r2SCAN meta-GGA run on V6Mo5Rh [#71] finished: mean Bader basin volume V_Bader of V = 10.5 Å³, mean Bader basin volume V_Bader of Mo = 17.5 Å³, mean Bader basin volume V_Bader of Rh = 19.1 Å³
r2SCAN meta-GGA run on FeCoIr3 [R3m] finished: mean Bader basin volume V_Bader of Fe = 10.2 Å³, mean Bader basin volume V_Bader of Co = 10.2 Å³, mean Bader basin volume V_Bader of Ir = 15.3 Å³
r2SCAN meta-GGA run on FePt5Cu4 [#123] finished: mean Bader basin volume V_Bader of Fe = 9.7 Å³, mean Bader basin volume V_Bader of Pt = 17.1 Å³, mean Bader basin volume V_Bader of Cu = 10.1 Å³
r²SCAN+rVV10 run on AuSb3 [Cmmm] finished: mean Bader basin volume V_Bader of Au = 24.3 Å³, mean Bader basin volume V_Bader of Sb = 25.8 Å³
r2SCAN meta-GGA run on BaRhPtSn2 [#129] finished: mean Bader basin volume V_Bader of Ba = 25.2 Å³, mean Bader basin volume V_Bader of Rh = 22.8 Å³, mean Bader basin volume V_Bader of Pt = 27.7 Å³, mean Bader basin volume V_Bader of Sn = 21.5 Å³
r2SCAN meta-GGA run on CuAu6Al3 [P21/m] finished: mean Bader basin volume V_Bader of Cu = 12.1 Å³, mean Bader basin volume V_Bader of Au = 23.2 Å³, mean Bader basin volume V_Bader of Al = 7.2 Å³
r2SCAN meta-GGA run on Ba4Ir [#43] finished: mean Bader basin volume V_Bader of Ba = 52.5 Å³, mean Bader basin volume V_Bader of Ir = 48.7 Å³
r²SCAN+U run on Sr2InWO6 [#14] finished: mean Bader basin volume V_Bader of Sr = 16.1 Å³, mean Bader basin volume V_Bader of In = 11.2 Å³, mean Bader basin volume V_Bader of W = 9.6 Å³, mean Bader basin volume V_Bader of O = 13.4 Å³